- monoclinic ThTi2O6 (thorium titanate) [C2/c], [010] axis strained uniaxially by +1%: BLYP (remark: doubtful) directional harmonic mean hole mass ⟨1/m_h*⟩⁻¹ 2.415 m0
- M'-lutetium tantalate [P2/c]: PBEsol directional harmonic mean hole mass ⟨1/m_h*⟩⁻¹ 1.902 m0
- rhombohedral TiMg2GeO6 [R3]: PBE+U directional harmonic mean hole mass ⟨1/m_h*⟩⁻¹ 1.727 m0
- orthorhombic Pb3HgSTe3 [Pmm2]: PBEsol (remark: doubtful: the gap is so narrow that the bands may be inverted) directional harmonic mean hole mass ⟨1/m_h*⟩⁻¹ 0.092 m0
- monoclinic GeSi9 [Cm], [010] axis strained uniaxially by +1%: PBEsol directional harmonic mean hole mass ⟨1/m_h*⟩⁻¹ 0.207 m0, E_strain 1.002 meV per atom, uniaxial stress (+ tensile, − compressive) 1.561 GPa
- rhombohedral Cs2FCl [R-3m]: PBEsol (remark: doubtful) directional harmonic mean hole mass ⟨1/m_h*⟩⁻¹ 2.490 m0
- AlAs (aluminum arsenide), (001) plane strained biaxially by -1%: WC directional harmonic mean hole mass ⟨1/m_h*⟩⁻¹ 0.233 m0, E_strain 1.574 meV per atom, average in-plane stress (tensile positive) -1.109 GPa
- tetragonal MgSnO2 [P4mm]: vdW-DF directional harmonic mean hole mass ⟨1/m_h*⟩⁻¹ 1.950 m0
- PbSrSn2O6 [I-42m]: revPBE directional harmonic mean hole mass ⟨1/m_h*⟩⁻¹ 1.570 m0
- Ga3AlN4 [P3m1], +1% biaxial strain in the (10-10) plane: r2SCAN+rVV10 directional harmonic mean hole mass ⟨1/m_h*⟩⁻¹ 0.536 m0, E_strain 2.843 meV per atom, average in-plane stress (tensile positive) 4.068 GPa
- monoclinic Na2H3CO4F [P2_1/m], (010) plane strained biaxially by +2%: PBEsol (remark: doubtful) directional harmonic mean hole mass ⟨1/m_h*⟩⁻¹ 5.963 m0
- monoclinic Al4GaInN6 [Cm], (100) plane strained biaxially by +1.6%: r2SCAN+rVV10 (remark: doubtful) directional harmonic mean hole mass ⟨1/m_h*⟩⁻¹ 0.962 m0
- orthorhombic SnTiCa2O6 [Pmm2], at 8 GPa: PBE (remark: doubtful) directional harmonic mean hole mass ⟨1/m_h*⟩⁻¹ 1.496 m0
- tetragonal ZnSn2CdO4 [P4mm]: LDA directional harmonic mean hole mass ⟨1/m_h*⟩⁻¹ 0.687 m0
- tetragonal Ti2HfBa3O9 [P4/mmm], [001] axis strained uniaxially by +2%: rSCAN directional harmonic mean hole mass ⟨1/m_h*⟩⁻¹ 1.771 m0
- monoclinic Zn4TeSeS2 [Cm]: revPBE (remark: doubtful) directional harmonic mean hole mass ⟨1/m_h*⟩⁻¹ 0.316 m0
- rhombohedral FeBi2LaO6 [R3]: PBE (remark: doubtful) directional harmonic mean hole mass ⟨1/m_h*⟩⁻¹ 2.147 m0
- monoclinic TiZr2HfO8 [Cm], at 12 GPa: PBE directional harmonic mean hole mass ⟨1/m_h*⟩⁻¹ 2.646 m0
- trigonal Al3LuN4 [P3m1]: PBE directional harmonic mean hole mass ⟨1/m_h*⟩⁻¹ 0.977 m0
- tetragonal SnZrSr2O6 [I4/m], (110) plane strained biaxially by +2%: PBE+SOC (remark: doubtful) directional harmonic mean hole mass ⟨1/m_h*⟩⁻¹ 2.005 m0
- monoclinic Pb2Hg3K2S8 [C2]: rev-vdW-DF2 directional harmonic mean hole mass ⟨1/m_h*⟩⁻¹ 0.928 m0
- Zn5S3SeTe [C2221]: PBEsol directional harmonic mean hole mass ⟨1/m_h*⟩⁻¹ 0.368 m0, energy difference ΔE with respect to the Imm2 ordered configuration -1.850 meV per atom
- trigonal SrGeMoO6 [P312], -2.25% biaxial strain parallel to (11-20), zero out-of-plane strain: PBE (remark: doubtful) directional harmonic mean hole mass ⟨1/m_h*⟩⁻¹ 2.558 m0
- luzonite-type AlGa3As4, (001) plane strained biaxially by -1.2%: r2SCAN directional harmonic mean hole mass ⟨1/m_h*⟩⁻¹ 0.164 m0, E_strain 2.622 meV per atom, average in-plane stress (tensile positive) -1.545 GPa